Computed values

compound	symmetry	case	theory	remark	substitutional energy [eV]
D019 YAl3	P63/mmc	Si substituting for Al, 1 in 18	rev-vdW-DF2	doubtful: it includes the strain energy of another functional's geometry	-0.03
monoclinic Sr5Zn6	C2/m	Ga on the Zn site (Ga_{Zn}) (site 3 of 3), 1 in 18	r2SCAN meta-GGA	-	-0.48